missing O atom with H added, near the boundary of amorphous Al2O3 on amorphous SiO2, 2.1 Å deep in a-Al2O3, measured from interface 1; HSE06 hybrid DFT (remark: one site in one model; a metastable level; the glass itself may hold the carrier; this method missed its lab check); E_t − E_v (+1/0), a-Al2O3 4.96 eV
glassy HfSiO4, reaction Si-O + H2S → Si-SH + H-O of one molecule with one Si-O bond, breaking one 1.6 Å bond, chosen for its low saddle-point energy, between an attacked Si with 4 O ligands and a leaving O linking 2 Si at an angle of 130°; r2SCAN+rVV10 (remark: this method missed its lab check on reaction energies; a learned potential made the glass; the search is unsure in glasses with a metal; the molecule splits at another bond first; the attacked bond doesn't fully break); overall reaction energy from the free gas molecule and guest-free glass to the product (negative if downhill) -0.25 eV
As-doped Si3Ge (P-4m2, 1.04% of Si sites substituted, 3.8×10²⁰ cm⁻³), ordered-alloy crystal, periodically repeated neutral dopant, C2v site next to 2 Si and 2 Ge, fixed undoped r2SCAN cell, no spin–orbit coupling; HSE06 on r2SCAN geometries (remark: not checked against measurements; another form is close in energy, and other methods may prefer it); Ω_cell × rms electron–dopant matrix element M_kk′ for k and k′ 0.57 Å⁻¹ apart at 0.21 eV from the band edge 18 eV Å³
bare In0.5Ga0.5As(110), surface Ga atom (bonded to 2 As, and to O of the adsorbate; 0.8 Å below the adsorbate-free surface's top heavy atom) beside adsorbed atomic O, coverage 0.69 per nm²; HSE06 ΔSCF on r2SCAN+rVV10 geometries (remark: its lab check passed, but had no case like this; the alloy is an ordered stand-in; its calibration, in a metal, may not carry over; a bond of the surface opens); binding energy E_b of the gallium 2p3/2 level with respect to the vacuum level of the surface without adsorbates (calibrated to one measured line) 1122.12 eV
oxygen at an interstitial site near the junction of orthorhombic-phase Hf0.5Zr0.5O2(100) and amorphous SiO2, 0.2 Å into the orthorhombic Hf0.5Zr0.5O2 from interface 1, bonded to 1 Hf + 2 Zr at charge +1, bonded to 1 Hf + 2 Zr at charge -2; HISS (remark: one site in one model; the defect moves or rebonds away from this site; the same calculation in HSE06 missed its lab check); effective electron correlation energy, U_eff, of the defect in charge state 0 0.96 eV; effective electron correlation energy, U_eff, of the defect in charge state -1 -1.60 eV
aqueous scission of the Si-Si bond in Si(OH)-Si by HF2⁻ together with NH4⁺ at the corner of a 10-atom silicon cage terminated with H, a cluster model of Si (111), associative route in 1 M pre-associated etchant with 3 extra explicit solvent waters; ωB97M-V/C-PCM//B3LYP-D4 (remark: this method missed its lab check); largest free energy barrier at 25 °C measured from the reactants or any preceding minimum 77.6 kJ/mol; log10(k_Eyring/s⁻¹) per bond at 25 °C with 1 mol/L pre-associated etchant -0.8
octafluorocyclobutane adsorbed on bare Ni(111), adsorbed without dissociation, 1.20/nm²; vdW-DF2 (remark: the same calculation in r2SCAN+rVV10 missed its lab check); E_ad (negative values indicate attraction to the surface) -0.32 eV
near-interface Si_Hf in an a-HfO2/a-InGaZnO4 stack, 2.6 Å deep in a-HfO2, measured from interface 1; HSE06 hybrid DFT (remark: one site in one model; shallow levels aren't counted; includes a wider rearrangement of the stack); q(E_F = E_VBM), a-InGaZnO4 2 e; stable charge state with the Fermi level at the conduction band minimum of a-InGaZnO4 0.00 e